DFT results

r2SCAN+U+rVV10 predicts that Rb2NiMnCl6 (R-3m) has an electrons per atom (filled shells, Rb 4p) of 6.0, a band centre from the valence band top (filled shells, Rb 4p) of -9.19 eV, an electrons per atom (filled shells, Ni 3d) of 8.3, a band centre from the valence band top (filled shells, Ni 3d) of -3.37 eV, an electrons per atom (filled shells, Mn 3d) of 5.2 and a band centre from the valence band top (filled shells, Mn 3d) of -2.67 eV.
DFT (r2SCAN) gives YPd7P2 (yttrium palladium phosphide) (I4/mmm) an electrons per atom (filled shells, Y 4d) of 2.0, a band centre from the Fermi level (filled shells, Y 4d) of -3.19 eV, an electrons per atom (filled shells, Pd 4d) of 9.2, a band centre from the Fermi level (filled shells, Pd 4d) of -3.51 eV, an electrons per atom (filled shells, P 3p) of 3.5 and a band centre from the Fermi level (filled shells, P 3p) of -5.39 eV.
DFT (r2SCAN) predicts that Th2Ni17-type Be17Ti2 has an electrons per atom (filled shells, Ti 3d) of 2.8 and a band centre from the Fermi level (filled shells, Ti 3d) of -1.70 eV.
DFT (r2SCAN) predicts that LiInSe2 (R-3m) has an electrons per atom (filled shells, In 5s) of 1.0, a band centre from the valence band top (filled shells, In 5s) of -5.51 eV, an electrons per atom (filled shells, In 5p) of 1.6, an electrons per atom (filled shells, Se 4p) of 4.8 and a band centre from the valence band top (filled shells, Se 4p) of -1.89 eV.
r2SCAN+rVV10 gives intermetallic Rb3K2AuBi2 (R-3m) an electrons per atom (filled shells, Rb 4p) of 6.0, a band centre from the valence band top (filled shells, Rb 4p) of -12.54 eV, an electrons per atom (filled shells, K 3p) of 6.0, a band centre from the valence band top (filled shells, K 3p) of -14.92 eV, an electrons per atom (filled shells, Au 5d) of 9.8 and a band centre from the valence band top (filled shells, Au 5d) of -3.71 eV.
DFT (r2SCAN) predicts that Ti5VC5 (titanium vanadium carbide) (C2/m) has an electrons per atom (filled shells, Ti 3d) of 2.8, a band centre from the Fermi level (filled shells, Ti 3d) of -2.99 eV, an electrons per atom (filled shells, V 3d) of 3.7, a band centre from the Fermi level (filled shells, V 3d) of -3.37 eV, an electrons per atom (filled shells, C 2p) of 3.4 and a band centre from the Fermi level (filled shells, C 2p) of -3.63 eV.
r2SCAN+rVV10 predicts that C12H42Cl14N6Pb (P-1) has an electrons per atom (filled shells, Pb 6p) of 1.0, a band centre from the valence band top (filled shells, Pb 6p) of -2.40 eV, an electrons per atom (filled shells, C 2p) of 2.9, a band centre from the valence band top (filled shells, C 2p) of -5.71 eV, an electrons per atom (filled shells, Cl 3p) of 5.4 and a band centre from the valence band top (filled shells, Cl 3p) of -1.87 eV.
DFT (r2SCAN) predicts that intermetallic Ca6Ga5 (Immm) has an electrons per atom (filled shells, Ga 4s) of 1.6, a band centre from the Fermi level (filled shells, Ga 4s) of -5.77 eV, an electrons per atom (filled shells, Ga 4p) of 2.9 and a band centre from the Fermi level (filled shells, Ga 4p) of -1.29 eV.
DFT (r2SCAN) gives B2Nb5Sb (I4/mcm) an electrons per atom (filled shells, Sb 5p) of 3.3 and a band centre from the Fermi level (filled shells, Sb 5p) of -4.49 eV.
DFT (r2SCAN) predicts that Ti4ZnAlO2 (titanium zinc aluminum oxide) (P-6m2) has an electrons per atom (filled shells, O 2p) of 5.0 and a band centre from the Fermi level (filled shells, O 2p) of -7.51 eV.
r2SCAN+rVV10 predicts that RhNb5Te12 (rhodium niobium telluride) (C2/m) has an electrons per atom (filled shells, Te 5p) of 4.1 and a band centre from the Fermi level (filled shells, Te 5p) of -3.08 eV.
r2SCAN+rVV10 predicts that C12H8Br2N4Ni (Pnnm) has an electrons per atom (filled shells, Ni 3d) of 8.4, a band centre from the valence band top (filled shells, Ni 3d) of -1.90 eV, an electrons per atom (filled shells, C 2p) of 2.6, a band centre from the valence band top (filled shells, C 2p) of -5.53 eV, an electrons per atom (filled shells, N 2p) of 3.5 and a band centre from the valence band top (filled shells, N 2p) of -4.46 eV.
r2SCAN+rVV10 predicts that AsBaRbS4 (P2_1/m) has an electrons per atom (filled shells, Rb 4p) of 6.0, a band centre from the valence band top (filled shells, Rb 4p) of -9.97 eV, an electrons per atom (filled shells, Ba 5p) of 6.0, a band centre from the valence band top (filled shells, Ba 5p) of -11.76 eV, an electrons per atom (filled shells, As 4s) of 1.4 and a band centre from the valence band top (filled shells, As 4s) of -12.82 eV.
r2SCAN+rVV10 predicts that BrIS2Sc2 (Pmm2) has an electrons per atom (filled shells, Sc 3d) of 1.6, an electrons per atom (filled shells, S 3p) of 4.8, a band centre from the valence band top (filled shells, S 3p) of -2.41 eV, an electrons per atom (filled shells, I 5p) of 5.3, a band centre from the valence band top (filled shells, I 5p) of -1.49 eV and an electrons per atom (filled shells, Br 4p) of 5.4.
DFT (r2SCAN) predicts that CeNaS4Si (P2_1/m) has an electrons per atom (filled shells, Ce 5d) of 1.7, an electrons per atom (filled shells, Ce 4f) of 1.2, a band centre from the valence band top (filled shells, Ce 4f) of -0.26 eV, an electrons per atom (filled shells, Si 3p) of 2.2, an electrons per atom (filled shells, S 3p) of 4.7 and a band centre from the valence band top (filled shells, S 3p) of -3.19 eV.
DFT (r2SCAN) gives B5O10Rb3Zn (P2_1/c) an electrons per atom (filled shells, Rb 4p) of 6.0, a band centre from the valence band top (filled shells, Rb 4p) of -8.84 eV, an electrons per atom (filled shells, Zn 3d) of 9.9, a band centre from the valence band top (filled shells, Zn 3d) of -3.71 eV, an electrons per atom (filled shells, B 2p) of 1.1 and a band centre from the valence band top (filled shells, B 2p) of -4.80 eV.